First-principles data

We ran rev-vdW-DF2 on neutral V_Ni (site 3 of 4) in Mn₂PtNi₉ (space group Cmmm) (24-atom cell) and found that its electronic density of states near the Fermi level (within about 0.4 eV) is 1.331 states/eV per atom, its spin polarisation near the Fermi level is -19.55 %, its total magnetic moment per cell is 23.89 Bohr magnetons and its highest spin moment of any atom is 3.364 Bohr magnetons.

We ran vdW-DF3-opt1 on the (100) surface of SrPSe3 (space group P21/c) (11.5 Å film) and found that its calculated band gap E_g is 2.02 eV.

We ran r2SCAN on a (001) surface slab of IrRh₂ (about 11 Å thick, with Ni for the outermost Ir) and found that its calculated band gap E_g is 0.00 eV.

We ran PBEsol on the (101) surface plane of Y₄ScAg₅ (space group P4/mmm) (10.3 Å film) and found that its surface energy σ is 1.43 J m⁻².

When the (11-20) surface of BaSrO2 (space group P-6m2) (7.3 Å film) is calculated with rigid-ion Morse (force field), the surface energy σ is 0.96 J m⁻².

When SrCa₂Mg₉ (space group R3̄m) is calculated with r2SCAN, the electronic density of states near the Fermi level (within about 0.4 eV) is 0.565 states/eV per atom.

When Sb_Si (site 4 of 4) in Ti₄RuNi₃Si₄ (space group Pm) (1 in 8) is calculated with r2SCAN, the cell length a is 6.243 Å, the cell length b is 3.733 Å, the c-axis lattice parameter is 7.090 Å, the doped-site bond distance d_avg, averaged over the 9 nearest neighbours is 2.637 Å and the relative change in volume per atom is 3.178 %.

When a sheet of SnZnSe2 (space group P63mc) (2 layers) is calculated with r2SCAN-L (remark: doubtful), the electron affinity (EA) is 5.51 eV.

When MnSbO₄ (space group P2/c) is calculated with HISS, the cell volume per atom is 10.7 A^3/atom.

When Fe4CoSi (space group P4/mmm) is calculated with HSE06 (remark: doubtful: it includes the strain energy of another functional's geometry), the enthalpy of formation is -0.17 eV per atom.

When ZrAu₂Ga (space group Fm3̄m) is calculated with r2SCAN+rVV10+SOC (remark: doubtful), the electronic density of states near the Fermi level (within about 0.2 eV) is 0.339 states/eV per atom.

When neutral S_Si in BaAg₂SiSTe₃ (space group P1) (32-atom cell) is calculated with HSE06, the calculated maximum bandgap in the neighbourhood of the Fermi energy is 0.688 eV and the calculated energy of the lowest unoccupied state relative to the highest occupied state is 0.688 eV.

When neutral V_Cu (site 2 of 3) in NiCu₅Al₆ (space group Cmmm) (36-atom cell, from the pure elements) is calculated with N12, the formation enthalpy is 0.31 eV.

We ran PET-OMat-S+D3(BJ) (machine-learned potential) on Al substituting for Ge in ZrPdGe (space group Pnma) (1 in 8) and found that its substitution energy E_sub is 0.67 eV.

When a (001) surface slab of calcium hexafluorotitanate (about 8 Å thick) is calculated with r2SCAN, the calculated lowest direct band-gap energy E_dir is 5.366 eV.

When antimony pentaselenide (space group C2/m) is calculated with B1WC, the calculated band gap E_g is 1.39 eV.